Computed values

Crystal & Space group & System & Theory & Remark & Result & lab value \\
\hline
Ba2RuNbO6 & P4/mmm & - & MACE-MPA-0 (machine-learned potential) & - & B0 155 GPa & - \\
ordered AlAs0.25P0.75 & P-43m, cubic & - & r²SCAN & doubtful: it includes the strain energy of another functional's geometry & formation enthalpy -0.72 eV/atom & - \\
In5PAs4 & I-4 & +1% biaxial strain in the (001) plane & GGA-PBEsol & without LO-TO splitting & maximum zone-center phonon frequency (no LO-TO splitting) 300 1/cm & - \\
TiNbSi2 & Cmmm, orthorhombic & -1.2% biaxial strain in the (001) plane & GGA-PBEsol & - & atomic volume 14.7 Å³ per atom & - \\
tetragonal perovskite PbTiO3 & - & -2.25% uniaxial strain along [001], other dimensions held & GGA-PBEsol & - & ⟨ε∞⟩ 6.376; orientationally averaged refractive index in the long-wavelength limit 2.525; ne − no -0.074 & unstrained PbTiO3 (P4mm): electronic permittivity 6.25; unstrained PbTiO3 (tetragonal, P4mm): refractive index 2.75 (at 589 nm) \\
MnAg2Sn & Fm-3m, cubic & on the lattice of MnRh2Sn & GGA-PBE & - & D(E) averaged from about 0.2 eV below to about 0.2 eV above EF 0.366 states/eV per atom; mean Fermi velocity ⟨vF⟩ 6.770 10⁵ m/s; spin polarization near EF -34.06 %; elastic constant C11 186.8 GPa; elastic constant C12 199.1 GPa; elastic constant C44 96.30 GPa & - \\
CuBr-V & - & - & MS2 & - & formation enthalpy -0.14 eV/atom & CuBr (sphalerite, F-43m): formation enthalpy -104.6 kJ/mol \\
CoIr3Ni2Si3 & P3m1, trigonal & - & r²SCAN & - & magnetization M 0.39 μ_B/atom & - \\
GeSi2O6 & C222, orthorhombic & +2% biaxial strain in the (100) plane & GLLB-SC & - & computed electronic band gap 7.71 eV & - \\
Pb2RuSnO6 & I4/m, tetragonal & - & r²SCAN & - & D(E) averaged from about 0.2 eV below to about 0.2 eV above EF 0.258 states/eV per atom; spin polarization near EF -95.76 %; largest on-site spin moment 1.481 μ_B & - \\
wurtzite CdSe & P63mc & +1.6% biaxial strain in the (0001) plane, other dimensions held & bond-order (force field) & - & frequency of the lowest Γ-point optical mode (negative values denote imaginary frequencies) 57.33 1/cm & - \\
2H-TaS2 & - & at 6 GPa & r²SCAN+D3(BJ)-ATM & - & frequency of the lowest Γ-point optical mode (negative values denote imaginary frequencies) 27.99 1/cm & - \\
ZrMnAuIn & P4mm, tetragonal & - & GGA-PBE & - & formation enthalpy -0.18 eV/atom & - \\
PbGeCTe & - & ultrathin sheet, -2% biaxial strain in its plane & GGA-PBE & - & mean nearest-neighbor separation 2.271 angstrom; vertical distance between the top and bottom atoms 5.716 angstrom; shortest Pb–neighbor distance in the first coordination shell 2.428 angstrom; first-shell Pb bond distance (max.) 2.428 angstrom & - \\
NiO & - & sheet, on the lattice of SnO & optB88-vdW & - & D(E) averaged from about 0.2 eV below to about 0.2 eV above EF 1.104 states/eV per atom & - \\
PtNiSi & F-43m, cubic & - & GGA-PBEsol & - & elastic constant C44 61.68 GPa & - \\
Ni3PdSi4 & Pm & +2.4% uniaxial strain along [010], other dimensions held & MACE-MPA-0 (machine-learned potential) & - & E_strain 3.649 meV per atom; σ (uniaxial, tension positive) 3.702 GPa & - \\
RuNi & R-3m, rhombohedral & - & GGA-PBE & - & atomic volume 12.5 Å³ per atom & - \\
Sr2AgTlO4 & P4/mmm, tetragonal & - & AM05 & - & atomic volume 19.2 Å³ per atom & - \\
GaAlBN3 & Cm & - & rev-vdW-DF2 & doubtful & directionally averaged hole effective mass (harmonic mean) 0.867 m0 & - \\
WSTe & Pm & - & r²SCAN & doubtful: it includes the strain energy of another functional's geometry & formation enthalpy -0.44 eV/atom & - \\
TaNb2C3 & Immm, orthorhombic & +1.5% biaxial strain in the (001) plane & GGA-PBEsol & - & atomic volume 11.3 Å³ per atom & - \\
Cd4SSeTe2 & P3m1 & - & MACE-MPA-0 (machine-learned potential) & - & formation enthalpy -0.53 eV/atom & - \\
Ge2SbGaTe5 & P3m1, trigonal & +0.5% biaxial strain in the (0001) plane & LDA & - & atomic volume 26.8 Å³ per atom & - \\